Within r2SCAN+rVV10 on rev-vdW-DF2 geometries, an ordered monolayer of the thiol C12H23F3S (R-SH → RS* + ½ H2, R = 12,12,12-trifluorododecyl) on clean tantalum (110) surface (molecular coverage 3.26 nm⁻², 1 per periodic cell) (remark: this kind of calculation missed its lab check; such changes were mostly too negative) is found to have a change in work function on coating of -1.44 eV.